According to BLYP, an ultrathin sheet of Hf$_{2}$Zr$_{2}$Se$_{5}$S$_{3}$ has an ionization energy of 5.57 eV.
In experiments on InAs (F-43m), the band gap is 0.36 eV (cubic, 300 K). According to HSE06, InAs has a calculated energy gap of 0.19 eV.
According to PBEsol, TiAgAl$_{2}$ (110) [P4/mmm] (thickness t = 8.1 Å) has a work function Φ of 4.34 eV.
According to r2SCAN, Sb substituting for As (site 2 of 2) in Al4PAs3 [Amm2] (1 in 12) (remark: doubtful: it includes the strain energy of another functional's geometry) has a substitutional energy of 1.11 eV.